Calculated properties

1. GaIn<sub>3</sub>Sc<sub>2</sub>N<sub>6</sub> [P3m1, #156], Hg<sub>In</sub> defect (site 1 of 3), substituted fraction x = 1/9: LDA (remark: doubtful: it includes the strain energy of another functional's geometry) substitution energy 3.09 eV
2. CrAl2 [Cmcm], Ga substituting for Al (next to 8 Al and 6 Cr), 1 in 32: MACE-MPA-0 (machine-learned potential) substitution energy 0.25 eV